Calculated properties

Calculations on BeCm2TiO6 in R-3 with DFT-r2SCAN yield a mass density of 10.08 g cm⁻³ and an atomisation energy per atom of 6.58 eV per atom. With r2SCAN+rVV10, we obtain for TlAl3Te5 in Cmcm an atomic volume of 32.5 Å^3/atom.